Computed values

When v$_{\mathrm{O}}^{×}$ (site 1 of 2) in K$_2$Zn$_3$O$_4$ (#15) (36-atom cell, from the pure elements) is calculated with LDA (remark: doubtful: it includes the strain energy of another functional's geometry), the E$_f$ is 4.2 eV.
We ran PBEsol on O$_{\mathrm{i}}^{×}$ in Cs$_2$LiCrI$_6$ (#164) (30-atom cell, from the pure elements) and found that its E$_f$ is 1.9 eV.
We ran MS2 on C$_{\mathrm{Ge}}^{×}$ (next to 2 Ge and 2 Si) in Ge$_3$Si$_2$C$_3$ (#42) (40-atom cell, from the pure elements) (remark: doubtful: it includes the strain energy of another functional's geometry) and found that its E$_f$ is -1.2 eV.
We ran HSE06 on a neutral O vacancy in Ba2BiTaO6 (R-3) (40-atom cell, from the pure elements) (remark: doubtful: it includes the strain energy of another functional's geometry) and found that its E$_f$ is 4.3 eV.
When a neutral P vacancy (site 6 of 6) in GaB2P3 (P3m1) (48-atom cell, from the pure elements) is calculated with PET-OMAD-S (machine-learned potential), the E$_f$ is 4.3 eV.
When Va$_{\mathrm{W}}^{×}$ in V$_2$W (#227) (24-atom cell, W-rich) is calculated with PBEsol, the E$_f$ is 5.8 eV.
When v$_{\mathrm{La}}^{×}$ in LaRh$_2$NiGa$_4$ (#166) (32-atom cell, from the pure elements) is calculated with HSE06 (remark: doubtful: it includes the strain energy of another functional's geometry), the E$_f$ is 3.8 eV.
We ran PET-MAD-S 1.6 (machine-learned potential) on v$_{\mathrm{Se}}^{×}$ (site 1 of 6) in Cd$_7$Se$_6$Te (#160) (42-atom cell, from the pure elements) and found that its E$_f$ is 2.9 eV.
When v$_{\mathrm{Te}}^{×}$ (4-fold site) in NbCoTe$_2$ (#156) (36-atom cell, from the pure elements) is calculated with r²SCAN (remark: doubtful: it includes the strain energy of another functional's geometry), the E$_f$ is 2.4 eV.
When v$_{\mathrm{Hf}}^{×}$ (next to 2 S and 4 Se) in Hf$_4$SSe$_4$Te$_3$ (#1) (24-atom cell, from the pure elements) is calculated with optB88-vdW (remark: doubtful: it includes the strain energy of another functional's geometry), the E$_f$ is 6.4 eV.
We ran PBEsol on N$_{\mathrm{i}}^{×}$ in La$_2$Cr$_2$C$_3$ (#12) (28-atom cell, from the pure elements) and found that its E$_f$ is -0.9 eV.
When v$_{\mathrm{W}}^{×}$ (next to 3 Se and 3 Te) in W$_2$SSe$_2$Te (#156) (24-atom cell, from the pure elements) is calculated with r²SCAN+D3(BJ), the E$_f$ is 3.2 eV.
When v$_{\mathrm{Se}}^{×}$ (site 2 of 6) in Ga$_8$TeSe$_6$S (#156) (48-atom cell, from the pure elements) is calculated with rVV10, the E$_f$ is 2.7 eV.
We ran HSE06 on La$_{\mathrm{Ga}}^{×}$ (site 1 of 3) in La$_2$Cu$_3$Ga$_4$Al (#115) (30-atom cell, from the pure elements) (remark: doubtful: it includes the strain energy of another functional's geometry) and found that its E$_f$ is 2.0 eV.
When v$_{\mathrm{Zr}}^{×}$ (site 3 of 3) in HfZr$_5$N$_6$ (#187) (48-atom cell, from the pure elements) is calculated with r²SCAN (remark: doubtful), the E$_f$ is 4.3 eV.
When Ga$_{\mathrm{P}}^{×}$ (site 3 of 3) in Ga$_8$NP$_7$ (#146) (32-atom cell, from the pure elements) is calculated with WC (remark: doubtful: it includes the strain energy of another functional's geometry), the E$_f$ is 1.0 eV.